- Mg2GeO4 [C2/m, No. 12]: DFT-LDA m_h* (harmonic average over directions) 3.158 m0
- Au2RbPSe4 [I222, No. 23], +2.25% biaxial strain in (001), no Poisson relaxation: r2SCAN meta-GGA m_h* (harmonic average over directions) 0.719 m0, energy relative to the unstrained structure 4.808 meV atom⁻¹, ⟨σ_∥⟩ (tension positive) 1.099 GPa
- K2SI3Br3 [Fmm2, No. 42], biaxial ε_∥ = +1.6%, (001) plane: r2SCAN meta-GGA (remark: doubtful) m_h* (harmonic average over directions) 0.826 m0
- AgBa2SbO6 [I4/m, No. 87]: HSE06 hybrid DFT (remark: doubtful: two programs disagree under PBEsol) m_h* (harmonic average over directions) 2.075 m0
- B4P3As [R3m]: r2SCAN meta-GGA m_h* (harmonic average over directions) 0.260 m0
- Sr2TeSe2 [I4/mmm, No. 139], external pressure of 3 GPa: DFT (PBEsol) m_h* (harmonic average over directions) 0.453 m0
- C4H8N2O4 [C2/m, No. 12], [100]–[010] shear strain: +1.2%: rVV10 (remark: doubtful) m_h* (harmonic average over directions) 5.265 m0
- GeH2I2 [C2/m, No. 12]: HSE06 hybrid DFT (remark: doubtful) m_h* (harmonic average over directions) 1.165 m0